Simulation summary

Within r²SCAN, a marcasite-type NaO2(111) slab is found to have a surface energy γ of 0.35 J m⁻². The (10-10) surface of Sr3Pt2 (R-3) was studied in r2SCAN+rVV10, where its surface energy γ equals 0.78 J m⁻². The (01-11) surface plane of In2MoO6 (indium molybdenum oxide) (P321) was studied in r²SCAN, where its surface energy γ equals 0.98 J m⁻². Within r²SCAN, the (021) surface plane of Ba-Sr-Ni-Cu compound Ba2Sr3NiCu4 (Cmcm) is found to have a surface energy γ of 0.43 J m⁻². Within r²SCAN, a ThCr2Si2-type LuIr2Si2(001) slab is found to have a surface energy γ of 1.73 J m⁻². Within r²SCAN, the (01-1) surface plane of Mn-Fe-Ga compound Mn4Fe3Ga2 (P-1) is found to have a surface energy γ of 1.73 J m⁻². Within r²SCAN, the (411) surface plane of W-Pd compound WPd8 (I4/mmm) is found to have a surface energy γ of 1.83 J m⁻². Within r²SCAN, the (20-23) surface plane of LaP (lanthanum phosphide) (P6_3/mmc) is found to have a surface energy γ of 0.90 J m⁻². Within r²SCAN, a Ca8Mn15SiBP15(22-1) slab (P1) is found to have a surface energy γ of 0.70 J m⁻². a Co2GeSe(100) slab (Pmc2_1) was studied in r2SCAN+rVV10, where its surface energy γ equals 1.36 J m⁻². a LuHO(111) slab (F-43m) was studied in r²SCAN (remark: may be polar), where its surface energy γ equals 1.22 J m⁻². Within r²SCAN, an ordered NiGe0.75Si0.25(012) slab (P2_1/m) (no spin) is found to have a surface energy γ of 1.39 J m⁻². The (0001) surface plane of MoOsIrB (molybdenum osmium iridium boride) (P-3m1) was studied in r²SCAN, where its surface energy γ equals 1.61 J m⁻². Within r²SCAN, a Hf3SiC2(10-10) slab (P6_3/mmc) is found to have a surface energy γ of 2.06 J m⁻². The (211) surface plane of ZnAl7As8 (zinc aluminum arsenide) (F-43m) was studied in r²SCAN, where its surface energy γ equals 0.97 J m⁻². The (100) surface plane of Fe-Pd compound FePd6 (C2/m) was studied in r²SCAN, where its surface energy γ equals 1.88 J m⁻².